Simulation summary

Crystal; Symmetry; Functional; Result
orthorhombic Ga2Sn2Se5; Pna2_1, No. 33; HSE; theoretical direct band gap 2.13 eV
cubic AgIn5S8; F-43m, No. 216; an optimally tuned hybrid (PBE-based, with a spin-orbit correction); theoretical E_g^dir − E_g (optimally tuned hybrid) 0.05 eV
Sr3Sc2Ge3O12; Ia-3d; DD-RSH-CAM with spin-orbit coupling; theoretical band gap 7.01 eV
thiospinel CuRh2S4; -; G₀W₀@r2SCAN; "τ_e at 2 eV (G₀W₀) 5.1 fs; G₀W₀ IMFP for 2 eV electrons 1.8 nm; G₀W₀ IMFP for 5 eV electrons 2.69 nm; inelastic lifetime τ of 2 eV holes in the G0W0 approximation 2.1 fs; G0W0 hole inelastic mean free path at 2 eV 0.3 nm"